Computed values

DFT (r2SCAN) predicts that hexagonal WMo2C3 (No. 189) has a volume of 10 Å³ per atom.
DFT (r2SCAN) predicts that tetragonal Cs2BaZn4Ga4Sb8O32 (No. 81) has a formation energy of -1.8 eV per atom.
hybrid DFT (HSE06) gives hexagonal LiCdAlF6 (No. 188) a calculated least direct gap of 7.66 eV.
r2SCAN+rVV10 predicts that the (001) surface of AlTi4Ge2AsO16 (Pmma) (against: water) has a semilocal ionisation energy of 7.92 eV and a semilocal electron affinity of 6.28 eV.
hybrid DFT (HSE06) gives rhombohedral Ga(NO2)3 (No. 167) a calculated band gap of 4.7 eV.
r2SCAN+rVV10 predicts that monoclinic Cu3Ga4Se8 (No. 5) has a formation energy of -0.6 eV per atom.
hybrid DFT (HSE06) predicts that tetragonal PbHg6In8Te20 (No. 82) has a calculated band gap of 0.6 eV.
RPBE predicts that the (001) tetragonal Mg5RhPd5Pb surface (No. 123) has an adsorption energy of H by RPBE of -0.09 eV.